Simulation summary

[r2SCAN ΔSCF on HSE06+D3(BJ) geometries] amorphous HfO2 film on a monolayer of WSe2, Hf atom (bonded to 6 O at 1.97 to 2.48 Å; 4.8 Å from the defect's centre; 3.5 Å into the amorphous HfO2 from the interface) at an O vacancy with added H (charge +3; 0.9 Å into the amorphous HfO2 from the interface) in a stack (remark: atoms' shifts narrowly missed their lab check; one small model of the interface; includes a wider rearrangement of the stack; an unsure alignment; atoms move off their sites; the passivant doesn't stay bonded at the defect; the frozen core made Hf's shifts 21% too large in test molecules): Hf 4f core-level shift relative to the same atom in the defect-free structure = 0.70 eV
[HSE06 ΔSCF] m-HfO2(001)/a-SiO2 heterostructure, Hf atom (bonded to 6 O at 1.95 to 2.32 Å; 3.4 Å from the defect's centre; 1.4 Å into the monoclinic HfO2 from the interface) at an O vacancy with added 2 H (charge +4; 0.1 Å into the amorphous SiO2 from the interface) in a stack (remark: atoms' shifts narrowly missed their lab check; one small model of the interface; the passivant doesn't stay bonded at the defect; the frozen core made Hf's shifts 21% too large in test molecules): Hf 4f CLS vs. the average BE in the defect-free m-HfO2 interior = 1.94 eV
[HSE06 ΔSCF] orthorhombic-phase (100) Hf0.5Zr0.5O2 on top of a-SiO2, Hf atom (bonded to 1 H at 2.02 Å and 7 O at 2.07 to 2.29 Å; bonded to the added H; 3.7 Å into the orthorhombic Hf0.5Zr0.5O2 from the interface) at interstitial H (charge -1; 4.2 Å into the orthorhombic Hf0.5Zr0.5O2 from the interface) in a stack (remark: atoms' shifts narrowly missed their lab check; one small model of the interface; the alloy is an ordered stand-in; the frozen core made Hf's shifts 21% too large in test molecules): Hf 4f core-level shift relative to the same atom in the defect-free structure = -0.32 eV
[PBEsol ΔSCF on r2SCAN geometries] monoclinic HfO2, fluorine–sulfur defect pair (F_{O}–S_{O}), charge -1, on the O site with 3 Hf at 2.04 to 2.14 Å, atom: Hf with 5 O at 2.12 to 2.21 Å, 1 F at 2.36 Å and 1 S at 2.36 Å, 2.2 Å from the defect (remark: such values missed their lab check, which had only other elements; the frozen core may make Hf's shifts 10 to 20% too large; less sure, as charge may have moved towards the hole): Hf 4f core-level shift (CLS) referenced to the ideal bulk crystal = -1.37 eV
[LAK ΔSCF on r2SCAN geometries] monoclinic HfO2(010) slab contacted on both sides by TiN(001), with a surplus of 7.5 O atoms nm⁻², Hf atom (bonded to 7 O at 2.05 to 2.40 Å and 1 F at 2.69 Å; bonded to the added F; 3.2 Å into the monoclinic HfO2(010) from the electrode's outer plane) at interstitial F (0.6 Å outside the electrode's outer plane) in a stack (remark: atoms' shifts narrowly missed their lab check; one small model of the interface; includes a wider rearrangement of the stack; atoms move off their sites; the frozen core made Hf's shifts 21% too large in test molecules): Hf 4f core-level shift relative to the same atom in the defect-free structure = 0.25 eV
[PBEsol ΔSCF on HSE06 geometries] Si(110)/SiO2/HfO2 stack, Hf atom (bonded to 6 O at 1.97 to 2.34 Å and 1 H at 2.03 Å; bonded to the added H; 1.2 Å into the amorphous HfO2 from the SiO2/HfO2 interface nearest the channel's lower face) at interstitial H (charge -1; 0.6 Å into the amorphous SiO2 from the SiO2/HfO2 interface nearest the channel's lower face) in a stack (remark: atoms' shifts narrowly missed their lab check; one small model of the interface; a final state kept from drawing electrons into an empty level; the frozen core made Hf's shifts 21% too large in test molecules): ΔEB(Hf 4f) referenced to the average line position inside the a-HfO2 layer without the defect = -0.52 eV, initial-state component of the Hf 4f binding-energy shift, referenced to the average peak position inside the pristine a-HfO2 = -0.48 eV, screening contribution to the Hf 4f binding-energy shift with respect to the average inside the a-HfO2 without the defect = -0.04 eV
[HSE06 ΔSCF] amorphous HfO2 on an amorphous InGaZn4O7 substrate, Hf atom (bonded to 5 O at 2.02 to 2.31 Å and 1 Ga at 3.13 Å; 2.0 Å from the defect's centre; 0.3 Å into the amorphous HfO2 from the interface) at an O vacancy (charge 0; 0.6 Å into the amorphous InGaZn4O7 from the interface) in a stack (remark: atoms' shifts narrowly missed their lab check; one small model of the interface; the frozen core made Hf's shifts 21% too large in test molecules): ΔEB(Hf 4f) referenced to the average line position inside the a-HfO2 layer without the defect = -0.03 eV